1. FeCo6 (C2/m): revTPSS net magnetic moment 1.91 μB per atom
2. Mn1 O6 Sb1 Sr2 (#87): r2SCAN net magnetic moment 0.40 μB per atom
3. Cd2 O8 Ti3 (#12): HSE06 net magnetic moment 0.00 μB per atom
4. Al3 Sb3 Ti4 Zr6 (#189): r2SCAN net magnetic moment 0.00 μB per atom
5. Al3 Sr2 (#43): r2SCAN net magnetic moment 0.00 μB per atom
6. Ca1 Mg2 P2 (#164): r2SCAN+rVV10 net magnetic moment 0.00 μB per atom
7. Ag40 O32 Si7 Sn1 (#8): r2SCANh net magnetic moment 0.00 μB per atom
8. O9 V4 Zn2 (#1): r2SCAN+U+rVV10 net magnetic moment 0.40 μB per atom